Computed values

TiAl (space group #123), L1_0 phase under (100) equibiaxial tension with the out-of-plane stress relaxed / PBEsol / in-plane Cauchy stress (σ1 + σ2)/2 under 0.8% biaxial strain: 1.22 GPa / in-plane Cauchy stress (σ1 + σ2)/2 under 2% biaxial strain: 2.74 GPa / in-plane Cauchy stress (σ1 + σ2)/2 under 4% biaxial strain: 5.18 GPa / in-plane Cauchy stress (σ1 + σ2)/2 under 6% biaxial strain: 7.26 GPa / in-plane Cauchy stress (σ1 + σ2)/2 under 8% biaxial strain: 8.64 GPa / in-plane Cauchy stress (σ1 + σ2)/2 under 9% biaxial strain: 8.95 GPa